Simulation summary

## monoclinic HfO<sub>2</sub>(-111) fluorinated to 18.3 F atoms/nm², surface F atom (bonded to 3 Hf; 3.6 Å below the adsorbate-free surface's top heavy atom; one of 2 alike) beside intact adsorbed AlMe3, adsorption density 0.76 nm⁻²
r2SCAN+rVV10 results
remark: the surface is metastable, as it has a lower form; partly dissociated, with a bond stretched by over 18%; at best metastable, as a reacted form is lower; a bond of the surface opens
smallest bonded F–Hf distance: 2.15 Å
maximum bond distance r<sub>max</sub>(F–Hf): 2.51 Å